1. tetragonal La2Mn2GeSi [P4mm, #99]: DFT-r2SCAN distance between the nearest manganese and silicon atoms 2.58 Å, distance between the nearest manganese and germanium atoms 2.63 Å, distance between the nearest lanthanum and silicon atoms 3.17 Å, distance between the nearest lanthanum and germanium atoms 3.18 Å
2. orthorhombic Mg2Ru5P3 [Cmc21, #36]: DFT-r2SCAN distance between the nearest ruthenium and phosphorus atoms 2.28 Å, distance between the nearest magnesium and phosphorus atoms 2.51 Å, distance between the nearest magnesium and ruthenium atoms 2.68 Å
3. rhombohedral Li3Ho3ZrS8 [R-3m, #166]: DFT-r2SCAN distance between the nearest zirconium and sulfur atoms 2.58 Å, distance between the nearest holmium and sulfur atoms 2.70 Å, distance between the nearest lithium and sulfur atoms 2.70 Å
4. LaYSb2O8 [I-4]: DFT-r2SCAN distance between the nearest antimony and oxygen atoms 1.89 Å, distance between the nearest yttrium and oxygen atoms 2.36 Å, distance between the nearest lanthanum and oxygen atoms 2.45 Å
5. orthorhombic CaFeB4 [Cmmm, #65]: DFT-r2SCAN nearest-neighbour B–B distance 1.69 Å, distance between the nearest iron and boron atoms 2.21 Å, distance between the nearest calcium and boron atoms 2.58 Å
6. hexagonal ScRuSb [P-62m, #189]: DFT-r2SCAN distance between the nearest ruthenium and antimony atoms 2.63 Å, distance between the nearest scandium and antimony atoms 2.90 Å
7. Sc2ZrPd3 [Cmmm]: DFT-r2SCAN distance between the nearest scandium and palladium atoms 2.86 Å, distance between the nearest zirconium and palladium atoms 2.86 Å
8. monoclinic NaAuP [C2/m, #12]: DFT-r2SCAN nearest-neighbour P–P distance 2.25 Å, distance between the nearest gold and phosphorus atoms 2.39 Å, distance between the nearest sodium and phosphorus atoms 2.85 Å